vacant O site near the amorphous HfO₂/monolayer WSe₂ interface, 3.5 Å into the amorphous HfO2 from interface 2, at a site bonded to 4 Hf by HISS (remark: one site in one model; a metastable level in HSE06; not converged with the cell's size; the same calculation in HSE06 missed its lab check) => CTL (+1/0) referenced to the VBM of single-layer WSe₂ 1.81 eV
nickel monosilicide (NiSi) [Pnma, no. 62], Hf_Si by PBEsol + defect scattering theory (remark: not checked against measurements) => average residual resistivity per at.% over crystal directions, dilute limit 18.3 μΩ cm per at.%
Si–H oxidation in SiH(SiH₃)₂–H (Si model cluster) by HO₂⁻(aq), 3 further explicit waters, etchant at 1 mol/L, multistep oxidation by DLPNO-CCSD(T)/CBS//B3LYP-D4 plus ωB97M-V/SMD solvation (remark: this method missed its lab check; the change with temperature is unreliable) => log10 k (Eyring, per bond, k in s⁻¹, 80 °C, 1 M etchant) 1.0
gaseous PtF, name: platinum monofluoride by ωB97M-V without VV10//ωB97X-D3(BJ) (remark: not checked against measurements) => average static electronic dipole polarizability 4.78 Å3
the gas-phase reaction CH2CCHC(CH2)OH → CH2CCCCH2 + H2O by PBE0-D3(BJ) => imaginary-mode wavenumber at the first-order saddle point, sign dropped 584 cm⁻¹, TS C···H distance (bond cleavage) 1.755 Å, TS C···O distance (bond cleavage) 1.594 Å, transition-state O–H distance for the bond being formed 1.05 Å
O-deficient orthorhombic Pca2_1 ZrO₂ with uncompensated vacancies on 3.12% of the O sites, (111) film at -2% biaxial strain, Zr32O62 cell, single domain, axis 1 the long one and 3 along the polarization as counted from fluorite by DFT-LDA (remark: not checked against measurements) => elastic stiffness constant C11 427 GPa, elastic stiffness constant C22 382 GPa, elastic stiffness constant C33 299 GPa, elastic stiffness constant C23 124 GPa, elastic stiffness constant C13 139 GPa, elastic stiffness constant C12 195 GPa
α-Al2O3 [R-3c], Os on Al's site, net spin 1 μB at charge -2 and 0 μB at charge -3 by r2SCAN meta-GGA (remark: one charge is never the lowest (negative U); this method missed its lab check) => trap level Et − Ev (2-/3-) 6.21 eV, trap depth Ec − Et (2-/3-) 0.94 eV
the gas-phase ion-pair formation e⁻ + InMe(PH3) → In(PH3)⁺ + CH3⁻ + e⁻ by PBE0-D3(BJ)//ωB97X-D3(BJ) (remark: not checked against measurements) => thermodynamic energy threshold E_thr at 0 K 7.45 eV